First-principles data

We ran SevenNet-l3i5 (machine-learned potential) on Cs_K× in HgK₂Cs₂As₂ (space group R3̄m) (28-site supercell, all Δμ = 0 relative to the elemental phases) and found that its formation energy is 0.06 eV.

We ran PBEsol on Bᵢ× in TaZrSi (space group P4/nmm) (24-site supercell, all Δμ = 0 relative to the elemental phases) and found that its formation energy is 0.97 eV.

We ran optPBE-vdW on V_S× (site 2 of 3) in Cd₅PbS₃Te₃ (space group Cm) (36-site supercell, all Δμ = 0 relative to the elemental phases) (remark: doubtful: it includes the strain energy of another functional's geometry) and found that its formation energy is 2.71 eV.

When V_N× in β-Mn-type Co₂Mo₃N (24-site supercell, all Δμ = 0 relative to the elemental phases) is calculated with r2SCAN+rVV10, the formation energy is 2.17 eV.

When a neutral In-on-Te antisite (next to 2 In, 1 La and 3 Sr) in Sr2LaInTe4 (space group P2/m) (32-atom cell, from the pure elements) is calculated with r2SCAN+rVV10, the formation energy is 3.60 eV.

When Hᵢ× in NiKFr₂F₆ (space group I4/mmm) (30-site supercell, all Δμ = 0 relative to the elemental phases) is calculated with HSE06 (remark: doubtful: it includes the strain energy of another functional's geometry), the formation energy is 2.19 eV.

We ran HSE06 on Znᵢ× in Zn₇NiY₂ (space group P4̄m2) (30-site supercell, all Δμ = 0 relative to the elemental phases) (remark: doubtful: it includes the strain energy of another functional's geometry) and found that its formation energy is 0.57 eV.

We ran r2SCAN+SOC on a neutral Cu vacancy in YCu2Ga2 (space group I4/mmm) (25-atom cell, from the pure elements) (remark: doubtful: it includes the strain energy of another functional's geometry) and found that its formation energy is 0.80 eV.